First-principles data

Q: What does DFT (LDA) give for SnPbSSe(010) (P2_1/m, monoclinic) (8.4 Å thick film) (remark: doubtful: it includes the strain energy of another functional's geometry)?
A: The surface formation energy is 0.33 J m⁻².

Q: What does DFT-r2SCAN give for Al substituting for Mg (next to 4 Se) in MgCdSSe (P3m1) (1 in 8)?
A: The lattice constant a is 4.196 Å, the lattice parameter c is 13.61 Å, the mean dopant-site bond length (CN = 4) is 2.450 Å and the change in average atomic volume is 0.489 %.